First-principles data

Crystal	Space group	System	Theory	Remark	Result
Rb5NaAl3O3(BO3)3	P1, No. 1	-	HSE	-	theoretical energy gap 4.85 eV
pyrite-type PdSe2	-	-	r²SCAN	-	shear modulus 13 GPa; Young's modulus (Y) 39 GPa
Rb3CuSi4	Pmmn, No. 59	Cu-site Ni (Ni(Cu))	r²SCAN, against HSE06's band edges	-	EC − ED 1.30 eV; acceptor transition level of the dopant relative to the valence-band maximum 0.96 eV; energy separation between the deepest defect level and the nearest band edge 0.66 eV
SiTe	R3m, No. 160	-	rev-vdW-DF2	-	cell volume per atom 25.2 Å3/atom
AgCuI2	I-42d, No. 122	(114) slab	r²SCAN+rVV10	perhaps lowered by a distortion	specific surface energy 0.25 J/m2
HfV11O18	P1, No. 1	-	r²SCAN	the magnetic order is undecided	maximum magnetic moment on an individual atom 1.56 μB; saturation magnetic polarisation Js 0.11 T; modulus of the electron spin polarization P(EF) 4 %; E(lowest non-FM order) − E(FM) -30 meV per magnetic atom
Sr2In2S3	I213, No. 199	-	r²SCAN+rVV10	-	ΔEf -1.48 eV per atom
Cs3SiB11H2	Cmcm, No. 63	-	r²SCAN+rVV10	-	ρ 3.75 g cm⁻³; formation energy with respect to competing phases 23 meV/atom; crystal binding energy relative to isolated atoms 4.95 eV per atom
InAs3O9	Pna21, No. 33	-	r²SCAN	-	ΔEf -1.36 eV per atom
ordered MgTe0.2Se0.8	I4/m, No. 87	-	r²SCAN+rVV10	-	ρ 4.37 g cm⁻³; formation energy with respect to competing phases 30 meV/atom; crystal binding energy relative to isolated atoms 3.59 eV per atom
K3ZnW2O9	P21/c, No. 14	-	r²SCAN+U	-	theoretical energy gap 1.24 eV
Au2Zr5N4	R-3m, No. 166	-	r²SCAN	-	ΔEf -1.49 eV per atom
MnFe2Sb2(PO4)5(SO4)	P1, No. 1	-	r²SCAN+U	the magnetic order is undecided	net magnetic moment μ 0.11 μ_B/atom
Bi2SnS4	R-3m, No. 166	-	r²SCAN	-	ΔEf -0.40 eV per atom
LiBaMgGaSiN4	I-4, No. 82	-	r²SCAN	-	shear modulus 70 GPa; Young's modulus (Y) 174 GPa
Zr4C3As	P63/mmc, No. 194	(10-10) slab	r²SCAN	-	workfunction 3.91 eV